Calculations on a Ga vacancy defect adjacent to S incorporated on the P sublattice (VGa–SP) in GaP (charge 0, spin 1, about C3v symmetry, nucleus: P with 4 Ga at 2.36 to 2.37 Å, 3.91 Å from the atom with the most spin, mean of 3 alike) with DD-PBE0 on HSE06 geometries (remark: the isotropic part lacks core polarization) yield an isotropic ³¹P hyperfine coupling constant of 9.51 MHz and a dipolar ³¹P hyperfine coupling T (A∥ = A$_{iso}$ + 2T) of 6.63 MHz.